formula; space group; system; functional; result
TiNbGe2; Cmmm; -1% biaxial strain in the (001) plane; r2SCAN; calculated bandgap 0.00 eV
Cd4S2SeTe; Pmm2; pressurized to 4.5 GPa; rev-vdW-DF2; near-Fermi-level density of states (DOS, window half-width ≈ 0.2 eV) 0.172 states/eV per atom